Crystal; Case; Theory; Remark; Mean H-O ICOHP (added H bonded to 1 O) [eV]; Mean H-O bond order ICOBI (added H bonded to 1 O)
restructured a-Al₂O₃ with F after adsorption of 1.8 HF molecules per nm²; in-plane supercell area: 1.11 nm2; r2SCAN+rVV10; "a rebuilt layer, which a real surface needn't reach; from a provisional projection; one patch of a glass that a learned potential made"; -9.23; 0.74